Cu2Al in P-3m1, (10-10) surface, 3.6 Å film; HISS; density of electronic states g(E) within roughly 0.2 eV on either side of the Fermi level 0.345 states/eV per atom
D023 ZrAl3 in I4/mmm, No. 139; PBEsol; density of electronic states g(E) within roughly 0.2 eV on either side of the Fermi level 0.269 states/eV per atom
TaTcIrAl in F-43m, No. 216; r2SCAN; density of electronic states g(E) within roughly 0.2 eV on either side of the Fermi level 0.027 states/eV per atom
MgNi3 (10-10) surface in P63/mmc, No. 194, 8.9 Å film; r2SCAN; density of electronic states g(E) within roughly 0.2 eV on either side of the Fermi level 0.775 states/eV per atom; spin polarisation near the Fermi level -54.80 %; largest local spin magnetic moment μ_spin 0.680 Bohr magnetons